formula, space group, system, theory, result
CdHgSe2, Imma, -, PBEsol, computed band gap 0.00 eV
Sn4HfS4Se6, P3m1, -, PET-OMat-S+D3(BJ) (machine-learned potential), lowest optical phonon at the zone centre (negative if imaginary) 13.00 cm⁻¹
HgPtVLi, F-43m, -, TM, hole mass (harmonic mean over directions) 0.318 m_e
CoIrRu, P3m1, at a pressure of 4 GPa, PET-OMat-S (machine-learned potential), volume 13.0 Å³/atom